Simulation summary

sodium carbodiimide [C2/m] | PBEsol | mean electron mass: 0.70 m_e
HfZrGeO₆ [I4mm] | r2SCAN+rVV10 (remark: doubtful: it includes the strain energy of another functional's geometry) | energy of formation: -2.9 eV/atom